First-principles data

We ran r2SCAN meta-GGA on the (311) surface plane of Y2Ca2O5 (space group Cmce) (remark: perhaps lowered by a distortion) and found that its surface energy is 1.28 J/m².